- Au3Pt in P-6m2, (11-20) facet, 4.2 Å thick film: HISS theoretical Eg 0.00 eV